First-principles data

compound & space group & case & theory & remark & result \\
\hline
AlAg$_2$CaS$_4$ & I$\bar{4}$2m, tetragonal & - & r²SCAN & - & density of states N(E) averaged over approximately E$_F$ ± 0.4 eV 0.254 states/eV per atom \\
Co$_2$Fe$_2$Mn$_3$ & R3m, rhombohedral & (11$\bar{2}$0) surface, t$_{film}$ = 6.0 Å & PBEsol & doubtful & density of states N(E) averaged over approximately E$_F$ ± 0.2 eV 1.301 states/eV per atom; spin polarization P close to the Fermi level -3.43 %; largest single-site spin moment (m$_{max}$) 3.120 μ_B \\